At the r2SCAN meta-GGA level, Ca7Al13 in P-3m1 shows a states at the Fermi level of 0.45 per eV per atom.